DFT results

1. thermal ALD of TiSi2 on Si-terminated C54-TiSi2(111) from TiF4, then Si2H6, doses: 10 Pa for 2 s then 100 Pa for 10 s, with 5 s purges: a mean-field microkinetic model on optB88-vdW//rev-vdW-DF2 (worse than guessing on published processes) (remark: this model missed its lab check; some by-products' volatility is assumed; saturation is unsure, as dense layers rebuild the surface; a dose's limit may be the assumed depth at some temperatures) ALD window start temperature (temperature scan 50 to 400 °C) 200 °C, maximum deposition temperature within the ALD window, scanned from 50 to 400 °C 400 °C